{"compound": "Cl-terminated monoclinic HfO₂(1̄11) (2.3 terminal and 6.9 bridging Cl nm⁻²)", "system": "reaction Cl* + Hf(NEtMe)4 → NEtMe* + HfCl(NEtMe)3 (Hf(NEtMe)4 = tetrakis(ethylmethylamido)hafnium), cell footprint 1.31 nm²", "method": "r2SCAN+rVV10", "remark": "includes the strain of a crowded layer", "length of the new N-Hf bond in the product [Å]": 2.08}